First-principles data

| compound | case | method | remark | result |
|---|---|---|---|---|
| regular Hf atom (as a self-trapping site) near the interface of HfO2/SiO2 on Si(001) (model 2) | 0.5 Å into the amorphous SiO2 from interface 2, the first interface of SiO2 with HfO2, at a site bonded to 5 O, Fermi level at the VBM of Si | HISS | one site in one model; not checked against measurements | energy to form charge state 0 from the neutral as-built site 0.00 eV |
| regular Si atom (as a self-trapping site) near the interface of SiO2 on Si(001) (model 3) | 4.1 Å into the amorphous SiO2 from interface 2, at a site bonded to 4 O, Fermi level at the VBM of Si | HSE | one site in one model; not checked against measurements | energy to form charge state 0 from the neutral as-built site 0.00 eV |
| regular Si-Si bond near the SiO2/Si0.75Ge0.25(001) interface with Si0.75Ge0.25 strained to Si | 1.5 Å into the Si0.75Ge0.25 from interface 1, at a site bonded to 1 O + 3 Si, Fermi level at the VBM of Si0.75Ge0.25 | r²SCAN | one site in one model; not checked against measurements | energy to form charge state +2 from the neutral as-built site 2.09 eV; energy to form charge state 0 from the neutral as-built site 0.00 eV |
| a regular Ga atom (as a self-trapping site) near the interface of amorphous SiO2 on amorphous InGaZnO4 | 5.4 Å into the amorphous InGaZnO4 from interface 1, at a site bonded to 4 O, Fermi level at the VBM of amorphous InGaZnO4 | r²SCAN | one site in one model; not checked against measurements | energy to form charge state 0 from the neutral as-built site 0.00 eV |
| a regular Ge-Ge bond near the interface of GeO2 on Ge(001) | 0.8 Å into the Ge from interface 2, at a site bonded to 3 Ge + 1 O, Fermi level at the VBM of Ge | HSE | one site in one model; not checked against measurements | energy to form charge state 0 from the neutral as-built site 0.00 eV |